First-principles data

Formula	Case	Method	Ga partial atomic charge (IAO) [e]	Intrinsic atomic orbital charge on the L-glutamate ligand [e]	Mean IAO charge of the aqua ligands [e]	Intrinsic atomic orbital (IAO) charge of the most positive hydrogen [e]
[Ga(C5H7NO4)(H2O)3]+ in aqueous media	octahedral, singlet, ligand bound by 1 amine N and 2 carboxyl O; ligand, in any protonation state: L-glutamate	ωB97M-V/SMD//B3LYP-D4 with no outer waters	1.32	-1.02	0.23	0.451